a shorted capacitor of wurtzite Al0.86B0.14N (0001) between N-ended TiN(111) electrodes, 8 cation planes thick, ordered alloy with zigzag chains of the rarer cation, rock-salt TiN strained to fit the film, single domain, at the interface that the polarization points toward by r2SCAN+rVV10 (remark: not checked against measurements; an electrode reconstructed; an interface reacted) -> surface density of contacts between the film's Al and the electrode's N 10.8 per nm², d_min(Al_film–N_electrode) 1.91 angstrom, mean separation of film Al and electrode N atoms in contact across the interface 1.98 angstrom, surface density of contacts between the film's Al and the electrode's Ti 14.3 per nm², d_min(Al_film–Ti_electrode) 2.90 angstrom, mean separation of film Al and electrode Ti atoms in contact across the interface 3.08 angstrom